Formula; Method; Remark; Result
I4₁/amd Sn(100)/Fm3̄m Ir(100) interface; r2SCAN+rVV10; -; "ideal work of separation (W_sep) 3.90 J/m2; shortest interatomic distance across the interface 2.65 Å; contact potential difference Φ(film) − Φ(substrate) -1.72 eV"
P6₃/mmc Ti₂GaN(0001)/Fm3̄m Cu(110) interface, fit 4; r2SCAN+rVV10; -; "ideal work of separation (W_sep) 4.25 J/m2; shortest interatomic distance across the interface 2.48 Å; contact potential difference Φ(film) − Φ(substrate) 0.382 eV"
I4/mcm Hf₂Ge(101)/Im3̄m Nb(100) interface, fit 3; r2SCAN+rVV10; -; "ideal work of separation (W_sep) 3.93 J/m2; shortest interatomic distance across the interface 2.53 Å; contact potential difference Φ(film) − Φ(substrate) -0.0146 eV"
Fm3̄m Co(100)/Fm3̄m NdS(100) interface; r2SCAN+rVV10; -; "ideal work of separation (W_sep) 1.79 J/m2; shortest interatomic distance across the interface 2.57 Å; contact potential difference Φ(film) − Φ(substrate) 1.94 eV"
Pm3̄m LaMg(110)/P6₃/mmc Hf(0001) interface, fit 4; r2SCAN+rVV10; -; "ideal work of separation (W_sep) 2.56 J/m2; shortest interatomic distance across the interface 2.98 Å; contact potential difference Φ(film) − Φ(substrate) -1.23 eV"
Im-3m Li(100) on Pnma Cr3C2(001); r2SCAN+rVV10; -; "ideal work of separation (W_sep) 2.17 J/m2; shortest interatomic distance across the interface 2.03 Å; contact potential difference Φ(film) − Φ(substrate) -1.20 eV"
Pnma NiGe(001)/F4̄3m CdTe(100) interface; r2SCAN+rVV10; this method failed a lab check: work of separation; ideal work of separation (W_sep) 1.13 J/m2
Cmcm ZrGe₂(001)/I4/mcm Ta₂Si(101) interface; r2SCAN+rVV10; -; "ideal work of separation (W_sep) 2.94 J/m2; shortest interatomic distance across the interface 2.38 Å; contact potential difference Φ(film) − Φ(substrate) 0.263 eV"
Pa-3 PtP2(110) on P21/c SrBiO3(010); r2SCAN+rVV10; -; "ideal work of separation (W_sep) 2.43 J/m2; shortest interatomic distance across the interface 1.53 Å; potential step due to the interface dipole 0.665 eV"
I4/mmm In(101)/P6₃/mmc Nb₄AlC₃(0001) interface; r2SCAN+rVV10; -; "ideal work of separation (W_sep) 3.20 J/m2; shortest interatomic distance across the interface 2.97 Å; contact potential difference Φ(film) − Φ(substrate) -0.622 eV"
Pm3̄m FeCo(110)/Fm3̄m Au(100) interface, fit 3; r2SCAN+rVV10; -; "ideal work of separation (W_sep) 3.28 J/m2; shortest interatomic distance across the interface 2.54 Å; contact potential difference Φ(film) − Φ(substrate) -0.190 eV"
I4̄2d AgGaSe₂(101)/P4₂/ncm AuI(001) interface; r2SCAN+rVV10; -; "ideal work of separation (W_sep) 0.218 J/m2; shortest interatomic distance across the interface 3.11 Å; potential step due to the interface dipole 0.369 eV"